DFT results

[vdW-DF-C09] In4Ga3P3As4 (Cm, no. 8), neutral Ga-on-As antisite defect (site 1 of 4), 42-atom cell, from the pure elements (remark: doubtful: it includes the strain energy of another functional's geometry): formation energy = 1.80 eV
[SevenNet-l3i5 (machine-learned potential)] K5AgO2Cl2 (Cmmm, no. 65), neutral K vacancy (14-fold site), 30-atom cell, from the pure elements: formation energy = 1.37 eV